Simulation summary

formula	symmetry	system	theory	result
Er2Ni5B4	C2/m	(001) surface	RPBE	DFT-RPBE adsorption energy E_ads of H -0.66 eV
hafnium tantalum germanide (HfTaGe)	Pnma	(210)-oriented surface	RPBE	DFT-RPBE adsorption energy E_ads of H -1.10 eV; DFT-RPBE adsorption energy E_ads of N -2.29 eV; difference in energy of adsorption (H minus N) at the GGA-RPBE level 1.189 eV